First-principles data

According to PBEsol ΔSCF on r2SCAN+rVV10 geometries, a Si atom (in Cl2Si; bonded to 2 Cl, and to 2 O of the surface) of the adsorbed product of the step O-H* + O-SiCl3* → (O)2SiCl2* + HCl (earlier: SiCl4 binds at O-H and loses Cl as HCl) on amorphous SiO₂ with 4.1 OH groups/nm² (coverage 0.69 per nm²) (remark: not checked against measurements; one small patch, and a learned potential made the glass; the surface is metastable, as it has a lower form; the product may have lower forms) has a core-level Si 2p3/2 binding-energy shift (relative to Si bonded to 4 Cl in gaseous SiCl4) of -0.71 eV.